Calculated properties

MgMn3TiO8 (space group Cm, #8)
functional: r2SCAN+U
formation energy: -2.37 eV per atom

KTbSiS4 (space group P2_1, #4)
functional: r2SCAN+rVV10
formation energy: -1.66 eV per atom

AgCrTe2 (space group R3m, #160)
functional: r2SCAN+rVV10
formation energy: -0.28 eV per atom

Ba3SnP4 (space group Pnma, #62)
functional: r2SCAN+rVV10
formation energy: -1.02 eV per atom

Sr2Rh3IrSb4 (space group P-4m2, #115)
functional: r2SCAN
formation energy: -0.73 eV per atom

CaNiSn (space group P4/nmm, #129)
functional: r2SCAN
formation energy: -0.49 eV per atom

Mg2Rh2Ga (space group P4/mbm, #127)
functional: r2SCAN
formation energy: -0.62 eV per atom

C2H5N5 (space group P31)
functional: r2SCAN+rVV10
formation energy: -0.03 eV per atom

LiFeGe2O6 (space group C2/c, #15)
functional: r2SCAN+U
formation energy: -1.93 eV per atom

Cu6ZnGa (space group P-6m2)
functional: r2SCAN
formation energy: -0.09 eV per atom

Sr2IrAu3Sn4 (space group P-4m2, #115)
functional: r2SCAN
formation energy: -0.53 eV per atom

La2Pt4InSn3 (space group P-4m2, #115)
functional: r2SCAN
formation energy: -0.97 eV per atom

C12H12Br2CuN2 (space group C2/c, #15)
functional: r2SCAN+rVV10
formation energy: -0.10 eV per atom

Hf4RhAl (space group I422)
functional: r2SCAN
formation energy: -0.43 eV per atom

Ho6WO12 (space group R-3, #148)
functional: r2SCAN
formation energy: -3.69 eV per atom

Mn2Pt2O7 (space group Fd-3m)
functional: r2SCAN+U
formation energy: -1.26 eV per atom

Ca2Ni3Cu (space group R-3m, #166)
functional: r2SCAN
formation energy: -0.11 eV per atom

La4FeAg (space group C2/c, #15)
functional: r2SCAN
formation energy: -0.01 eV per atom

RbCuMgCl6 (space group C2, #5)
functional: r2SCAN+rVV10
formation energy: -1.49 eV per atom

LiCaI3 (space group P2_1/m, #11)
functional: r2SCAN+rVV10
formation energy: -1.64 eV per atom

K2ThI6 (space group P-31m, #162)
functional: r2SCAN+rVV10
formation energy: -1.52 eV per atom

La3ScMg2 (space group Cmmm)
functional: r2SCAN
formation energy: -0.04 eV per atom

Mn4Co8Ga3Si (space group R-3m, #166)
functional: r2SCAN
formation energy: -0.29 eV per atom

TlS2IO8 (space group C2/m, #12)
functional: r2SCAN
formation energy: -1.07 eV per atom

KNiUS4 (space group P2_1/m, #11)
functional: r2SCAN
formation energy: -1.24 eV per atom

Mg14CuSb (space group P-6m2, #187)
functional: r2SCAN
formation energy: -0.01 eV per atom

C2H12N2O16S3U2 (space group P1)
functional: r2SCAN+rVV10
formation energy: -1.43 eV per atom

YSc2MgRh4 (space group R-3m, #166)
functional: r2SCAN
formation energy: -0.90 eV per atom

Ti2Pt8Si (space group Immm, #71)
functional: r2SCAN
formation energy: -0.81 eV per atom

Pt2CuB2 (space group I4/mmm, #139)
functional: r2SCAN
formation energy: -0.16 eV per atom

Pd2Zn3Al (space group C2/c, #15)
functional: r2SCAN
formation energy: -0.50 eV per atom

ordered TiPtGa0.5Al0.5 (space group P-6m2, #187)
functional: r2SCAN
formation energy: -0.94 eV per atom